Computed values

formula & space group & functional & formation energy [eV/atom] \\
\hline
Ca3MgCdAl & I4/mmm & GGA-PBEsol & -0.22 \\